When Cd<sub>7</sub>Se<sub>5</sub>Te<sub>2</sub> (R3m) is calculated with DFT-PBEsol, the VRH shear modulus G is 14.66 GPa, the aggregate Young's modulus Y (VRH) is 39.92 GPa, the elastic stiffness coefficient c<sub>11</sub> is 71.98 GPa, the elastic stiffness coefficient c<sub>12</sub> is 38.18 GPa, the elastic stiffness coefficient c<sub>13</sub> is 33.97 GPa and the elastic stiffness coefficient c<sub>33</sub> is 76.76 GPa.

We ran SevenNet-l3i5 (machine-learned potential) on IrNiCu<sub>4</sub> (P4/mmm) and found that its VRH shear modulus G is 53.57 GPa, its aggregate Young's modulus Y (VRH) is 146.1 GPa, its elastic stiffness coefficient c<sub>11</sub> is 296.3 GPa, its elastic stiffness coefficient c<sub>12</sub> is 115.1 GPa, its elastic stiffness coefficient c<sub>13</sub> is 160.7 GPa and its elastic stiffness coefficient c<sub>33</sub> is 179.5 GPa.

We ran DFT-PBEsol on CdHg4Zn3Te8 (P3m1) and found that its VRH shear modulus G is 15.87 GPa, its aggregate Young's modulus Y (VRH) is 42.47 GPa, its elastic stiffness coefficient c<sub>11</sub> is 63.87 GPa, its elastic stiffness coefficient c<sub>12</sub> is 34.46 GPa, its elastic stiffness coefficient c<sub>13</sub> is 28.57 GPa and its elastic stiffness coefficient c<sub>33</sub> is 83.14 GPa.

We ran SevenNet-l3i5 (machine-learned potential) on Ba<sub>3</sub>Hf<sub>3</sub>Sb<sub>2</sub>P<sub>4</sub> (P-1) and found that its VRH shear modulus G is 30.88 GPa, its aggregate Young's modulus Y (VRH) is 79.72 GPa, its largest normal-mode wavenumber at the simulation cell's Brillouin-zone center is 303.4 cm^-1, its mixing energy relative to BaHfP<sub>2</sub> and BaHfSb<sub>2</sub> in the R-3m structure is -11.73 meV per atom, its Voigt-Reuss-Hill Poisson ratio ν<sub>VRH</sub> is 0.291 and its v<sub>L</sub> (polycrystal) is 3.959 km s⁻¹.

When SrCuBiSe<sub>3</sub> (P2<sub>1</sub>/m) is calculated with PET-OMAD-S+D3(BJ) (machine-learned potential), the VRH shear modulus G is 25.57 GPa, the aggregate Young's modulus Y (VRH) is 65.33 GPa, the Voigt-Reuss-Hill Poisson ratio ν<sub>VRH</sub> is 0.278, the v<sub>L</sub> (polycrystal) is 3.497 km s⁻¹, the polycrystalline transverse sound velocity is 1.940 km s⁻¹ and the Debye characteristic temperature from elastic data is 222.0 K.

We ran DFT-PBEsol on K<sub>3</sub>AgC<sub>4</sub>N<sub>4</sub> (R3c) and found that its VRH shear modulus G is 4.81 GPa, its aggregate Young's modulus Y (VRH) is 12.98 GPa, its elastic stiffness coefficient c<sub>11</sub> is 18.75 GPa, its elastic stiffness coefficient c<sub>12</sub> is 8.76 GPa and its elastic stiffness coefficient c<sub>13</sub> is 12.29 GPa.

We ran SevenNet-l3i5 (machine-learned potential) on HgHfPd (P4/nmm) and found that its VRH shear modulus G is 20.67 GPa, its aggregate Young's modulus Y (VRH) is 56.88 GPa, its elastic stiffness coefficient c<sub>11</sub> is 114.8 GPa, its elastic stiffness coefficient c<sub>12</sub> is 81.00 GPa, its elastic stiffness coefficient c<sub>13</sub> is 55.42 GPa and its elastic stiffness coefficient c<sub>33</sub> is 91.21 GPa.

We ran DFT-PBEsol on Sr2AuN (R-3m) and found that its VRH shear modulus G is 25.26 GPa, its aggregate Young's modulus Y (VRH) is 64.59 GPa, its elastic stiffness coefficient c<sub>11</sub> is 79.57 GPa, its elastic stiffness coefficient c<sub>12</sub> is 28.82 GPa and its elastic stiffness coefficient c<sub>13</sub> is 32.98 GPa.

When VWGe<sub>2</sub>Si<sub>2</sub> (C2/m) is calculated with PET-MAD-S 1.6 (machine-learned potential), the VRH shear modulus G is 143.7 GPa, the aggregate Young's modulus Y (VRH) is 337.8 GPa, the Voigt-Reuss-Hill Poisson ratio ν<sub>VRH</sub> is 0.175, the v<sub>L</sub> (polycrystal) is 6.445 km s⁻¹, the polycrystalline transverse sound velocity is 4.044 km s⁻¹ and the Debye characteristic temperature from elastic data is 553.5 K.

We ran PET-OMat-S (machine-learned potential) on Cs2SnCd2Te4 (C2/m) and found that its VRH shear modulus G is 9.67 GPa, its aggregate Young's modulus Y (VRH) is 24.50 GPa, its Voigt-Reuss-Hill Poisson ratio ν<sub>VRH</sub> is 0.266, its v<sub>L</sub> (polycrystal) is 2.425 km s⁻¹, its polycrystalline transverse sound velocity is 1.368 km s⁻¹ and its Debye characteristic temperature from elastic data is 132.5 K.

We ran SevenNet-0 (machine-learned potential) on SrPt6B2 (P6/mmm) and found that its VRH shear modulus G is 31.65 GPa, its aggregate Young's modulus Y (VRH) is 88.81 GPa, its elastic stiffness coefficient c<sub>11</sub> is 206.2 GPa, its elastic stiffness coefficient c<sub>12</sub> is 123.4 GPa, its elastic stiffness coefficient c<sub>13</sub> is 105.5 GPa and its elastic stiffness coefficient c<sub>33</sub> is 302.1 GPa.

When Lu<sub>2</sub>BiAsO<sub>8</sub> (C2) is calculated with DFT-PBEsol, the VRH shear modulus G is 42.82 GPa, the aggregate Young's modulus Y (VRH) is 117.5 GPa, the Voigt-Reuss-Hill Poisson ratio ν<sub>VRH</sub> is 0.372, the v<sub>L</sub> (polycrystal) is 4.890 km s⁻¹ and the polycrystalline transverse sound velocity is 2.205 km s⁻¹.

When Sn<sub>6</sub>S<sub>2</sub>SeTe<sub>3</sub> (C2/m) is calculated with DFT-PBEsol, the VRH shear modulus G is 30.53 GPa, the aggregate Young's modulus Y (VRH) is 76.65 GPa, the Voigt-Reuss-Hill Poisson ratio ν<sub>VRH</sub> is 0.256, the v<sub>L</sub> (polycrystal) is 3.871 km s⁻¹, the polycrystalline transverse sound velocity is 2.218 km s⁻¹ and the Debye characteristic temperature from elastic data is 242.7 K.

We ran PET-MAD-S 1.6+D3(BJ) (machine-learned potential) on CaMgS<sub>2</sub>O<sub>8</sub> (R-3) and found that its VRH shear modulus G is 43.11 GPa, its aggregate Young's modulus Y (VRH) is 109.3 GPa, its elastic stiffness coefficient c<sub>11</sub> is 149.3 GPa, its elastic stiffness coefficient c<sub>12</sub> is 62.12 GPa, its elastic stiffness coefficient c<sub>13</sub> is 46.19 GPa and its elastic stiffness coefficient c<sub>33</sub> is 110.2 GPa.

We ran PET-OMat-S (machine-learned potential) on TiTaHfAl5 (P4/mmm) and found that its VRH shear modulus G is 63.29 GPa, its aggregate Young's modulus Y (VRH) is 160.2 GPa, its elastic stiffness coefficient c<sub>11</sub> is 169.6 GPa, its elastic stiffness coefficient c<sub>12</sub> is 97.28 GPa, its elastic stiffness coefficient c<sub>13</sub> is 81.06 GPa and its elastic stiffness coefficient c<sub>33</sub> is 169.5 GPa.

When Mg<sub>2</sub>Y (P6/mmm) is calculated with MACE-MPA-0 (machine-learned potential), the VRH shear modulus G is 25.56 GPa, the aggregate Young's modulus Y (VRH) is 61.95 GPa, the elastic stiffness coefficient c<sub>11</sub> is 87.89 GPa, the elastic stiffness coefficient c<sub>12</sub> is 23.56 GPa, the elastic stiffness coefficient c<sub>13</sub> is 18.14 GPa and the elastic stiffness coefficient c<sub>33</sub> is 44.95 GPa.

When BeHg2Zn2Te5 (R3m) is calculated with PET-OMat-S (machine-learned potential), the VRH shear modulus G is 17.69 GPa, the aggregate Young's modulus Y (VRH) is 46.20 GPa, the elastic stiffness coefficient c<sub>11</sub> is 62.89 GPa, the elastic stiffness coefficient c<sub>12</sub> is 25.38 GPa, the elastic stiffness coefficient c<sub>13</sub> is 25.65 GPa and the elastic stiffness coefficient c<sub>33</sub> is 80.28 GPa.

We ran DFT (r2SCAN) on MgBe<sub>2</sub>N<sub>2</sub> (P-3m1) and found that its VRH shear modulus G is 181.9 GPa, its aggregate Young's modulus Y (VRH) is 417.7 GPa, its elastic stiffness coefficient c<sub>11</sub> is 464.7 GPa, its elastic stiffness coefficient c<sub>12</sub> is 64.67 GPa and its elastic stiffness coefficient c<sub>13</sub> is 72.34 GPa.

When KMg<sub>4</sub>As<sub>3</sub> (P4/mmm) is calculated with PET-MAD-S 1.6+D3(BJ) (machine-learned potential), the VRH shear modulus G is 16.18 GPa, the aggregate Young's modulus Y (VRH) is 41.05 GPa, the elastic stiffness coefficient c<sub>11</sub> is 87.68 GPa, the elastic stiffness coefficient c<sub>12</sub> is 11.68 GPa, the elastic stiffness coefficient c<sub>13</sub> is 8.16 GPa and the elastic stiffness coefficient c<sub>33</sub> is 46.64 GPa.

We ran DFT-PBEsol on Ba2HfS2Te2 (I4/mmm) and found that its VRH shear modulus G is 26.71 GPa, its aggregate Young's modulus Y (VRH) is 68.22 GPa, its elastic stiffness coefficient c<sub>11</sub> is 119.6 GPa, its elastic stiffness coefficient c<sub>12</sub> is 38.48 GPa, its elastic stiffness coefficient c<sub>13</sub> is 17.68 GPa and its elastic stiffness coefficient c<sub>33</sub> is 84.40 GPa.

When B<sub>4</sub>PAs<sub>2</sub>Sb (R3m) is calculated with SevenNet-l3i5 (machine-learned potential), the VRH shear modulus G is 66.80 GPa, the aggregate Young's modulus Y (VRH) is 170.8 GPa, the elastic stiffness coefficient c<sub>11</sub> is 226.8 GPa, the elastic stiffness coefficient c<sub>12</sub> is 89.66 GPa, the elastic stiffness coefficient c<sub>13</sub> is 70.72 GPa and the elastic stiffness coefficient c<sub>33</sub> is 239.2 GPa.

We ran PET-OMAD-S (machine-learned potential) on TiNbIn2 (P4/mmm) and found that its VRH shear modulus G is 54.53 GPa, its aggregate Young's modulus Y (VRH) is 141.6 GPa, its elastic stiffness coefficient c<sub>11</sub> is 145.0 GPa, its elastic stiffness coefficient c<sub>12</sub> is 110.7 GPa, its elastic stiffness coefficient c<sub>13</sub> is 89.87 GPa and its elastic stiffness coefficient c<sub>33</sub> is 180.0 GPa.

We ran PET-MAD-S 1.6 (machine-learned potential) on WNb<sub>6</sub>Pd (I4/mmm) and found that its VRH shear modulus G is 48.52 GPa, its aggregate Young's modulus Y (VRH) is 131.4 GPa, its elastic stiffness coefficient c<sub>11</sub> is 230.6 GPa, its elastic stiffness coefficient c<sub>12</sub> is 114.5 GPa, its elastic stiffness coefficient c<sub>13</sub> is 115.0 GPa and its elastic stiffness coefficient c<sub>33</sub> is 206.7 GPa.

We ran DFT-PBEsol on Pb<sub>5</sub>SnTe<sub>6</sub> (P-3m1) and found that its VRH shear modulus G is 27.79 GPa, its aggregate Young's modulus Y (VRH) is 69.16 GPa, its elastic stiffness coefficient c<sub>11</sub> is 80.71 GPa, its elastic stiffness coefficient c<sub>12</sub> is 19.42 GPa and its elastic stiffness coefficient c<sub>13</sub> is 35.00 GPa.

When B<sub>2</sub>NP (P-4m2) is calculated with PET-OMAD-S (machine-learned potential), the VRH shear modulus G is 187.8 GPa, the aggregate Young's modulus Y (VRH) is 440.1 GPa, the elastic stiffness coefficient c<sub>11</sub> is 438.7 GPa, the elastic stiffness coefficient c<sub>12</sub> is 61.16 GPa, the elastic stiffness coefficient c<sub>13</sub> is 134.3 GPa and the elastic stiffness coefficient c<sub>33</sub> is 491.1 GPa.

When magnesium hafnate (R-3) is calculated with MACE-MPA-0 (machine-learned potential), the VRH shear modulus G is 73.58 GPa, the aggregate Young's modulus Y (VRH) is 188.5 GPa, the elastic stiffness coefficient c<sub>11</sub> is 276.0 GPa, the elastic stiffness coefficient c<sub>12</sub> is 114.4 GPa, the elastic stiffness coefficient c<sub>13</sub> is 76.84 GPa and the elastic stiffness coefficient c<sub>33</sub> is 218.5 GPa.

We ran MACE-MPA-0 (machine-learned potential) on TiZnB (P-3m1) and found that its VRH shear modulus G is 57.52 GPa, its aggregate Young's modulus Y (VRH) is 148.9 GPa, its elastic stiffness coefficient c<sub>11</sub> is 253.4 GPa, its elastic stiffness coefficient c<sub>12</sub> is 69.65 GPa, its elastic stiffness coefficient c<sub>13</sub> is 67.13 GPa and its elastic stiffness coefficient c<sub>33</sub> is 185.7 GPa.

We ran GFN1-xTB (tight binding) on Ga<sub>6</sub>P<sub>3</sub>As<sub>2</sub>Sb (P3m1) and found that its VRH shear modulus G is 29.76 GPa, its aggregate Young's modulus Y (VRH) is 77.08 GPa, its elastic stiffness coefficient c<sub>11</sub> is 104.2 GPa, its elastic stiffness coefficient c<sub>12</sub> is 48.32 GPa, its elastic stiffness coefficient c<sub>13</sub> is 31.72 GPa and its elastic stiffness coefficient c<sub>33</sub> is 132.8 GPa.

We ran PET-OMat-S (machine-learned potential) on Co<sub>2</sub>Ni<sub>4</sub>AlGe<sub>5</sub> (I4/mmm) and found that its VRH shear modulus G is 15.85 GPa, its aggregate Young's modulus Y (VRH) is 45.74 GPa, its elastic stiffness coefficient c<sub>11</sub> is 160.4 GPa, its elastic stiffness coefficient c<sub>12</sub> is 117.5 GPa, its elastic stiffness coefficient c<sub>13</sub> is 122.2 GPa and its elastic stiffness coefficient c<sub>33</sub> is 154.4 GPa.

We ran DFT-PBEsol on CdHg<sub>3</sub>SeS<sub>2</sub>Te (Cm) and found that its VRH shear modulus G is 13.93 GPa, its aggregate Young's modulus Y (VRH) is 38.35 GPa, its largest normal-mode wavenumber at the simulation cell's Brillouin-zone center is 252.7 cm^-1, its mixing energy relative to CdHg<sub>3</sub>Se<sub>3</sub>Te and CdHg<sub>3</sub>S<sub>3</sub>Te in the R3m structure is 2.079 meV per atom, its Voigt-Reuss-Hill Poisson ratio ν<sub>VRH</sub> is 0.377 and its v<sub>L</sub> (polycrystal) is 3.118 km s⁻¹.

We ran EAM (force field) on Pd<sub>4</sub>Cu<sub>3</sub> (R3) and found that its VRH shear modulus G is 41.56 GPa, its aggregate Young's modulus Y (VRH) is 114.8 GPa, its elastic stiffness coefficient c<sub>11</sub> is 236.5 GPa, its elastic stiffness coefficient c<sub>12</sub> is 131.9 GPa, its elastic stiffness coefficient c<sub>13</sub> is 115.1 GPa and its elastic stiffness coefficient c<sub>33</sub> is 251.7 GPa.

When InGa<sub>3</sub>Al<sub>2</sub>P<sub>4</sub>As<sub>2</sub> (Cm) is calculated with SevenNet-l3i5+D3(BJ) (machine-learned potential), the VRH shear modulus G is 34.98 GPa, the aggregate Young's modulus Y (VRH) is 90.51 GPa, the largest normal-mode wavenumber at the simulation cell's Brillouin-zone center is 423.7 cm^-1, the mixing energy relative to Ga<sub>2</sub>AlP<sub>2</sub>As and In<sub>2</sub>AlP<sub>2</sub>As in the Cm structure is 7.773 meV per atom, the Voigt-Reuss-Hill Poisson ratio ν<sub>VRH</sub> is 0.294 and the Vickers hardness H<sub>V</sub> from an empirical formula is 5.282 GPa.